DFT results

## SrScMg4 (space group F-43m)
DFT-r2SCAN results
Sc 3d PDOS per atom integrated over occupied states: 1.9
Sc 3d-band center vs. EF (occupied states): -0.73 eV

## Ba3CoSb2O9 (space group P-3m1)
r²SCAN+U results
Ba 5p PDOS per atom integrated over occupied states: 5.9
normalized first moment of the occupied Ba 5p projected density of states about the VBM: -10.71 eV
Co 3d PDOS per atom integrated over occupied states: 7.2
normalized first moment of the occupied Co 3d projected density of states about the VBM: -2.56 eV
Sb 5s PDOS per atom integrated over occupied states: 0.7
normalized first moment of the occupied Sb 5s projected density of states about the VBM: -8.54 eV

## Y3Pd7As4 (space group C2/m)
DFT-r2SCAN results
Y 4d PDOS per atom integrated over occupied states: 2.0
Y 4d-band center vs. EF (occupied states): -2.88 eV
Pd 4d PDOS per atom integrated over occupied states: 9.3
Pd 4d-band center vs. EF (occupied states): -3.22 eV
As 4s PDOS per atom integrated over occupied states: 1.5
As 4s-band center vs. EF (occupied states): -11.86 eV

## NaHg2TcO4 (space group I-4m2)
r²SCAN+rVV10 results
Hg 5d PDOS per atom integrated over occupied states: 10
normalized first moment of the occupied Hg 5d projected density of states about the VBM: -4.79 eV
Tc 4d PDOS per atom integrated over occupied states: 4.2
normalized first moment of the occupied Tc 4d projected density of states about the VBM: -6.35 eV
O 2p PDOS per atom integrated over occupied states: 4.7
normalized first moment of the occupied O 2p projected density of states about the VBM: -3.94 eV

## YNi2B (space group P6222)
DFT-r2SCAN results
Y 4d PDOS per atom integrated over occupied states: 2.2
Y 4d-band center vs. EF (occupied states): -2.93 eV
Ni 3d PDOS per atom integrated over occupied states: 8.8
Ni 3d-band center vs. EF (occupied states): -2.31 eV
B 2p PDOS per atom integrated over occupied states: 2.7
B 2p-band center vs. EF (occupied states): -3.60 eV

## HoSnGe (space group Cmcm)
DFT-r2SCAN results
Ge 4s PDOS per atom integrated over occupied states: 1.4
Ge 4s-band center vs. EF (occupied states): -8.35 eV
Ge 4p PDOS per atom integrated over occupied states: 2.8
Ge 4p-band center vs. EF (occupied states): -2.68 eV

## BaCd2Ge2 (space group I4/mmm)
DFT-r2SCAN results
Ba 5p PDOS per atom integrated over occupied states: 6.0
Ba 5p-band center vs. EF (occupied states): -14.28 eV
Cd 4d PDOS per atom integrated over occupied states: 10
Cd 4d-band center vs. EF (occupied states): -9.57 eV
Ge 4s PDOS per atom integrated over occupied states: 1.7
Ge 4s-band center vs. EF (occupied states): -8.81 eV

## Ti4NiGa3 (space group Pmm2)
DFT-r2SCAN results
Ti 3d PDOS per atom integrated over occupied states: 2.9
Ti 3d-band center vs. EF (occupied states): -1.51 eV
Ni 3d PDOS per atom integrated over occupied states: 8.8
Ni 3d-band center vs. EF (occupied states): -2.39 eV
Ga 4s PDOS per atom integrated over occupied states: 1.1
Ga 4s-band center vs. EF (occupied states): -6.95 eV

## ordered CeGa0.5Al2.5 (space group Amm2)
DFT-r2SCAN results
Ce 5d PDOS per atom integrated over occupied states: 2.6
Ce 5d-band center vs. EF (occupied states): -1.97 eV
Ce 4f PDOS per atom integrated over occupied states: 1.1
Ce 4f-band center vs. EF (occupied states): -0.26 eV
Ga 4s PDOS per atom integrated over occupied states: 1.1
Ga 4s-band center vs. EF (occupied states): -6.01 eV

## AgGaGeS4 (space group P1)
DFT-r2SCAN results
Ag 4d PDOS per atom integrated over occupied states: 9.9
normalized first moment of the occupied Ag 4d projected density of states about the VBM: -2.76 eV
Ga 4s PDOS per atom integrated over occupied states: 1.0
normalized first moment of the occupied Ga 4s projected density of states about the VBM: -7.90 eV
Ga 4p PDOS per atom integrated over occupied states: 1.7
Ge 4s PDOS per atom integrated over occupied states: 1.2

## LaNi4Au8 (space group I4/mmm)
DFT-r2SCAN results
La 5d PDOS per atom integrated over occupied states: 2.2
La 5d-band center vs. EF (occupied states): -3.66 eV
La 4f PDOS per atom integrated over occupied states: 0.2
La 4f-band center vs. EF (occupied states): -2.66 eV
Ni 3d PDOS per atom integrated over occupied states: 8.9
Ni 3d-band center vs. EF (occupied states): -1.30 eV

## ZrMoGe (space group Pnma)
DFT-r2SCAN results
Zr 4d PDOS per atom integrated over occupied states: 3.1
Zr 4d-band center vs. EF (occupied states): -2.43 eV
Mo 4d PDOS per atom integrated over occupied states: 5.3
Mo 4d-band center vs. EF (occupied states): -2.61 eV
Ge 4s PDOS per atom integrated over occupied states: 1.3
Ge 4s-band center vs. EF (occupied states): -9.67 eV

## CsEuPSe4 (space group P21/m)
r²SCAN+rVV10 results
Cs 5p PDOS per atom integrated over occupied states: 6.0
normalized first moment of the occupied Cs 5p projected density of states about the VBM: -9.65 eV
Eu 5d PDOS per atom integrated over occupied states: 1.4
Eu 4f PDOS per atom integrated over occupied states: 6.9
normalized first moment of the occupied Eu 4f projected density of states about the VBM: -0.11 eV
P 3p PDOS per atom integrated over occupied states: 2.9

## Rb2NaZnBi2 (space group Ibam)
r²SCAN+rVV10 results
Rb 4p PDOS per atom integrated over occupied states: 6.0
Rb 4p-band center vs. EF (occupied states): -12.03 eV
Zn 3d PDOS per atom integrated over occupied states: 10
Zn 3d-band center vs. EF (occupied states): -6.84 eV
Bi 6s PDOS per atom integrated over occupied states: 1.8
Bi 6s-band center vs. EF (occupied states): -10.10 eV

## CsYPtTe3 (space group P21/m)
r²SCAN+rVV10 results
Cs 5p PDOS per atom integrated over occupied states: 6.0
Cs 5p-band center vs. EF (occupied states): -9.63 eV
Y 4d PDOS per atom integrated over occupied states: 2.0
Pt 5d PDOS per atom integrated over occupied states: 8.9
Pt 5d-band center vs. EF (occupied states): -4.00 eV
Te 5s PDOS per atom integrated over occupied states: 1.8

## Mn4ZnInN2 (space group P-6m2)
DFT-r2SCAN results
In 5p PDOS per atom integrated over occupied states: 2.4
In 5p-band center vs. EF (occupied states): -3.97 eV
N 2p PDOS per atom integrated over occupied states: 4.4
N 2p-band center vs. EF (occupied states): -5.30 eV

## ZnAlCrS4 (space group Imma)
DFT-r2SCAN results
Zn 3d PDOS per atom integrated over occupied states: 10
normalized first moment of the occupied Zn 3d projected density of states about the VBM: -6.43 eV
Al 3p PDOS per atom integrated over occupied states: 1.7
Cr 3d PDOS per atom integrated over occupied states: 4.7
normalized first moment of the occupied Cr 3d projected density of states about the VBM: -1.87 eV
S 3p PDOS per atom integrated over occupied states: 4.8

## Hf2Ag3Au (space group P4mm)
DFT-r2SCAN results
Hf 5d PDOS per atom integrated over occupied states: 3.2
Hf 5d-band center vs. EF (occupied states): -2.86 eV
Ag 4d PDOS per atom integrated over occupied states: 9.7
Ag 4d-band center vs. EF (occupied states): -5.89 eV
Au 5d PDOS per atom integrated over occupied states: 9.5
Au 5d-band center vs. EF (occupied states): -5.74 eV

## Sc3Pt2 (space group R-3)
DFT-r2SCAN results
Sc 3d PDOS per atom integrated over occupied states: 1.8
Sc 3d-band center vs. EF (occupied states): -2.34 eV
Pt 5d PDOS per atom integrated over occupied states: 9.0
Pt 5d-band center vs. EF (occupied states): -3.91 eV

## ordered W0.75Mo0.25Te1.5Se0.5 (space group P-6m2)
r²SCAN+rVV10 results
W 5d PDOS per atom integrated over occupied states: 5.2
normalized first moment of the occupied W 5d projected density of states about the VBM: -2.49 eV
Mo 4d PDOS per atom integrated over occupied states: 5.2
normalized first moment of the occupied Mo 4d projected density of states about the VBM: -3.27 eV
Te 5s PDOS per atom integrated over occupied states: 1.8
normalized first moment of the occupied Te 5s projected density of states about the VBM: -11.45 eV

## C12H8MnN10 (space group P-1)
r²SCAN+rVV10 results
Mn 3d PDOS per atom integrated over occupied states: 5.2
normalized first moment of the occupied Mn 3d projected density of states about the VBM: -2.03 eV
C 2p PDOS per atom integrated over occupied states: 2.3
normalized first moment of the occupied C 2p projected density of states about the VBM: -5.99 eV
N 2p PDOS per atom integrated over occupied states: 3.3
normalized first moment of the occupied N 2p projected density of states about the VBM: -4.76 eV

## CuMg2InS4 (space group I-42m)
DFT-r2SCAN results
Cu 3d PDOS per atom integrated over occupied states: 9.8
normalized first moment of the occupied Cu 3d projected density of states about the VBM: -0.93 eV
In 5s PDOS per atom integrated over occupied states: 1.0
normalized first moment of the occupied In 5s projected density of states about the VBM: -7.06 eV
In 5p PDOS per atom integrated over occupied states: 1.6
S 3p PDOS per atom integrated over occupied states: 5.1

## Sc2TaAl9 (space group P4/mmm)
DFT-r2SCAN results
Sc 3d PDOS per atom integrated over occupied states: 2.2
Sc 3d-band center vs. EF (occupied states): -2.26 eV
Ta 5d PDOS per atom integrated over occupied states: 4.4
Ta 5d-band center vs. EF (occupied states): -2.92 eV
Al 3p PDOS per atom integrated over occupied states: 2.2
Al 3p-band center vs. EF (occupied states): -4.07 eV

## YScAgGa (space group F-43m)
DFT-r2SCAN results
Y 4d PDOS per atom integrated over occupied states: 2.2
Y 4d-band center vs. EF (occupied states): -2.27 eV
Sc 3d PDOS per atom integrated over occupied states: 1.7
Sc 3d-band center vs. EF (occupied states): -1.73 eV
Ag 4d PDOS per atom integrated over occupied states: 9.7
Ag 4d-band center vs. EF (occupied states): -5.37 eV

## Rh2NbIn (space group I4/mmm)
DFT-r2SCAN results
Rh 4d PDOS per atom integrated over occupied states: 8.3
Rh 4d-band center vs. EF (occupied states): -3.11 eV
Nb 4d PDOS per atom integrated over occupied states: 4.0
Nb 4d-band center vs. EF (occupied states): -3.21 eV
In 5s PDOS per atom integrated over occupied states: 1.1
In 5s-band center vs. EF (occupied states): -7.10 eV

## ThMgIr4 (space group F-43m)
DFT-r2SCAN results
Th 6d PDOS per atom integrated over occupied states: 3.2
Th 6d-band center vs. EF (occupied states): -3.15 eV
Th 5f PDOS per atom integrated over occupied states: 0.6
Th 5f-band center vs. EF (occupied states): -1.99 eV
Ir 5d PDOS per atom integrated over occupied states: 8.0
Ir 5d-band center vs. EF (occupied states): -2.90 eV

## stibivanite (VSb2O5) (space group C2/c)
r²SCAN+U results
V 3d PDOS per atom integrated over occupied states: 3.1
normalized first moment of the occupied V 3d projected density of states about the VBM: -3.09 eV
Sb 5s PDOS per atom integrated over occupied states: 1.5
normalized first moment of the occupied Sb 5s projected density of states about the VBM: -6.99 eV
Sb 5p PDOS per atom integrated over occupied states: 1.5
normalized first moment of the occupied Sb 5p projected density of states about the VBM: -4.51 eV

## La2Mn2C3 (space group C2/m)
DFT-r2SCAN results
La 5d PDOS per atom integrated over occupied states: 2.1
La 4f PDOS per atom integrated over occupied states: 0.2
La 4f-band center vs. EF (occupied states): -2.12 eV
Mn 3d PDOS per atom integrated over occupied states: 5.7
Mn 3d-band center vs. EF (occupied states): -2.68 eV
C 2p PDOS per atom integrated over occupied states: 3.2

## Ir2MoGa (space group P4/mmm)
DFT-r2SCAN results
Ir 5d PDOS per atom integrated over occupied states: 8.0
Ir 5d-band center vs. EF (occupied states): -3.64 eV
Mo 4d PDOS per atom integrated over occupied states: 5.1
Mo 4d-band center vs. EF (occupied states): -3.32 eV
Ga 4s PDOS per atom integrated over occupied states: 1.0
Ga 4s-band center vs. EF (occupied states): -8.50 eV

## PuPd2Si2 (space group I4/mmm)
DFT-r2SCAN results
Pu 6d PDOS per atom integrated over occupied states: 2.5
Pu 6d-band center vs. EF (occupied states): -3.21 eV
Pu 5f PDOS per atom integrated over occupied states: 5.3
Pu 5f-band center vs. EF (occupied states): -1.13 eV
Pd 4d PDOS per atom integrated over occupied states: 9.2
Pd 4d-band center vs. EF (occupied states): -3.81 eV

## FeTiAsO6 (space group P-31c)
r²SCAN+U results
Fe 3d PDOS per atom integrated over occupied states: 5.6
normalized first moment of the occupied Fe 3d projected density of states about the VBM: -6.05 eV
Ti 3d PDOS per atom integrated over occupied states: 1.8
normalized first moment of the occupied Ti 3d projected density of states about the VBM: -3.23 eV
As 4s PDOS per atom integrated over occupied states: 0.6
normalized first moment of the occupied As 4s projected density of states about the VBM: -9.40 eV

## RbBiSeS (space group R3m)
r²SCAN+rVV10 results
Rb 4p PDOS per atom integrated over occupied states: 6.0
normalized first moment of the occupied Rb 4p projected density of states about the VBM: -10.44 eV
Bi 6s PDOS per atom integrated over occupied states: 2.0
normalized first moment of the occupied Bi 6s projected density of states about the VBM: -9.54 eV
Bi 6p PDOS per atom integrated over occupied states: 2.2
Se 4p PDOS per atom integrated over occupied states: 4.8